Simulation summary

crystal & space group & case & functional & remark & specific surface energy [J m⁻²] \\
\hline
Ta$_{5}$W$_{4}$Ru (110) surface & P4/mmm & 9.0 Å thick layer & SevenNet-0 (machine-learned potential) & - & 2.7 \\
FePtCu$_{2}$ (110) surface & P4mm & 7.6 Å thick layer & r2SCAN meta-GGA & doubtful: it includes the strain energy of another functional's geometry & 1.9 \\
VCo$_{2}$NiSi$_{5}$ (11$\bar{2}$0) surface & P3m1 & 7.5 Å thick layer & r2SCAN meta-GGA & - & 2.1 \\
NaAlI$_{4}$ (100) surface & I$\bar{4}$ & 14.3 Å thick layer & r2SCAN meta-GGA & - & 0.0 \\